{"compound": "monoclinic VHfGe4", "space_group": "C2/m", "method": "GGA-PBEsol", "DOS near EF (about ±0.2 eV) [states/eV per atom]": 0.512, "Hill-averaged shear modulus GH [GPa]": 87.30, "Young's modulus (Voigt–Reuss–Hill average) [GPa]": 213.8, "VRH Poisson's ratio": 0.225, "polycrystalline longitudinal sound velocity [km/s]": 5.221, "aggregate shear-wave velocity VS [km/s]": 3.112}